{"formula": "non-crystalline In–Ga–Zn oxide with [In]:[Ga]:[Zn] = 2:1:2", "case": "O atom (neighbours Zn at 1.94 Å (which has 4 O), Zn at 2.05 Å (4 O), In at 2.15 Å (6 O), In at 2.21 Å (5 O)), defect-free quenched configuration #4", "xc": "DFT (r2SCAN)", "remark": "not checked against measurements; a learned potential made the glass", "initial-state contribution to the O 1s binding energy shift from the average over O atoms in the defect-free film [eV]": 0.06}